| Formula | Symmetry | Case | Theory | Remark | E_form [eV] |
|---|---|---|---|---|---|
| RaB2SnO6 | R-3, #148 | neutral radium vacancy, 40-site supercell, all Δμ = 0 relative to the elemental phases | r2SCAN | doubtful: the cell's symmetry or starting geometry may have kept it from a lower structure | 11.24 |
| Nb12PtSn3 | Pmmm | neutral Sn vacancy (site 1 of 2), 32-atom cell, from the pure elements | r2SCAN+SOC | - | 4.68 |
| HfZr2Ti2N5 | Immm, #71 | neutral titanium on the zirconium site, 50-site supercell, all Δμ = 0 relative to the elemental phases | r2SCAN | - | 0.07 |
| Au5Cu7 | C2/m | neutral Au vacancy (next to 5 Au and 7 Cu), 36-atom cell, Cu-rich | LDA | doubtful: it includes the strain energy of another functional's geometry | 1.98 |
| SrCoSi | P4/nmm, #129 | neutral silicon vacancy, 24-site supercell, all Δμ = 0 relative to the elemental phases | r2SCAN | - | 3.56 |
| FeIrO4 | I4_1md, #109 | neutral oxygen vacancy (next to 1 Fe and 2 Ir), 24-site supercell, all Δμ = 0 relative to the elemental phases | PBEsol | - | 3.32 |
| SrIr4Zn8 | C2/m, #12 | neutral nitrogen interstitial defect, 26-site supercell, all Δμ = 0 relative to the elemental phases | HSE06 | doubtful: it includes the strain energy of another functional's geometry | 1.96 |
| Ta11Ru | C2/m, #12 | neutral oxygen interstitial defect, 24-atom supercell, Ta-rich conditions | HSE06 | doubtful: it includes the strain energy of another functional's geometry | -3.91 |
| Ba2Cu2HfS5 | C2/m, #12 | neutral sulfur vacancy (next to 1 Cu), 30-site supercell, all Δμ = 0 relative to the elemental phases | PBEsol | - | 3.60 |
| Cs2K2HgAs2 | R-3m, #166 | neutral mercury vacancy, 28-site supercell, all Δμ = 0 relative to the elemental phases | vdW-DF-cx | doubtful: it includes the strain energy of another functional's geometry | 1.64 |
| Y2Rh3Cu | R-3m | neutral Y vacancy, 24-atom cell, from the pure elements | vdW-DF2 | doubtful: it includes the strain energy of another functional's geometry | 0.75 |
| FeIr4Co3 | I4/mmm, #139 | neutral iron on the iridium site, 32-site supercell, all Δμ = 0 relative to the elemental phases | HSE06 | doubtful: it includes the strain energy of another functional's geometry | -1.01 |
| Sn6Sb2TeSe3 | P-1 | neutral Sb interstitial, 36-atom cell, from the pure elements | optPBE-vdW | doubtful: it includes the strain energy of another functional's geometry | 1.68 |
| KAgCdS2 | P2/c, #13 | neutral interstitial sulfur, 30-site supercell, all Δμ = 0 relative to the elemental phases | MS-PBEl | doubtful: it includes the strain energy of another functional's geometry | 0.75 |
| LaYRu2Zn | Imm2 | neutral Y vacancy, 30-atom cell, from the pure elements | PBEsol | - | 3.33 |
| CoNi3Cu2Al6 | Amm2, #38 | neutral copper vacancy (14-fold site), 24-site supercell, all Δμ = 0 relative to the elemental phases | LDA | doubtful: it includes the strain energy of another functional's geometry | 0.63 |
| SnCl2 | C2/m | neutral Cl vacancy (site 2 of 3), 27-atom cell, Cl-rich | MACE-MPA-0 (machine-learned potential) | doubtful: it includes the strain energy of another functional's geometry | 2.55 |
| Zr4ZnO2 | P21/m | neutral Zr vacancy (16-fold site), 28-atom cell, from the pure elements | PET-OMat-S (machine-learned potential) | - | 1.98 |
| CoAl5 | I4/mcm, #140 | neutral aluminum on the cobalt site, 24-atom supercell, Co-rich conditions | BLYP | doubtful: it includes the strain energy of another functional's geometry | 3.81 |
| B8PAs6Sb | Cm | neutral As vacancy (site 4 of 6), 32-atom cell, from the pure elements | PET-OMat-S (machine-learned potential) | - | 5.41 |
| Pd5CuSn2 | Pbam, #55 | neutral palladium vacancy (site 2 of 3), 32-site supercell, all Δμ = 0 relative to the elemental phases | MACE-MPA-0 (machine-learned potential) | - | 1.17 |
| Sc8SnSb5 | I-4 | neutral N interstitial, 28-atom cell, from the pure elements | r2SCAN | - | -0.64 |
| In2S2Se | - | neutral sulfur vacancy in a sheet, 35-site supercell, all Δμ = 0 relative to the elemental phases | HSE06 | doubtful: it includes the strain energy of another functional's geometry | 2.01 |
| CdSnSe2 | P-1, #2 | neutral interstitial tin, 24-site supercell, all Δμ = 0 relative to the elemental phases | rMS-RPBEl | doubtful: it includes the strain energy of another functional's geometry | 2.40 |
| Cd7ZnS8 | Imm2, #44 | neutral cadmium vacancy (site 3 of 4), 32-site supercell, all Δμ = 0 relative to the elemental phases | MACE-MPA-0 (machine-learned potential) | - | 2.09 |
| Cd2Zn4S3Se3 | P3m1 | neutral Zn interstitial, 48-atom cell, from the pure elements | optB88-vdW | doubtful: it includes the strain energy of another functional's geometry | 2.22 |
| InAl7P5As3 | Cm, #8 | neutral copper interstitial defect, 32-site supercell, all Δμ = 0 relative to the elemental phases | optPBE-vdW | doubtful: it includes the strain energy of another functional's geometry | 2.24 |
| Y2ScNiCu2Al3 | Amm2, #38 | neutral scandium on the yttrium site, 36-site supercell, all Δμ = 0 relative to the elemental phases | r2SCAN+rVV10+SOC | doubtful: it includes the strain energy of another functional's geometry | 0.03 |
| Mg3Zn5S8 | P3m1 | neutral Zn vacancy (site 3 of 5), 48-atom cell, from the pure elements | LDA | doubtful: it includes the strain energy of another functional's geometry | 4.53 |
| YScSe2 | P4/mmm, #123 | neutral selenium on the scandium site, 32-site supercell, all Δμ = 0 relative to the elemental phases | r2SCAN+D3(BJ)-ATM+SOC | doubtful: it includes the strain energy of another functional's geometry | 0.58 |
| BaMg4Ge3 | P4/mmm | neutral Ge vacancy (5-fold site), 32-atom cell, from the pure elements | PET-MAD-S 1.6 (machine-learned potential) | - | 2.13 |
| Ru5Pt3 | Cmm2 | neutral Pt-on-Ru antisite (next to 5 Pt and 7 Ru), 32-atom cell, Ru-rich | PBEsol | - | -0.23 |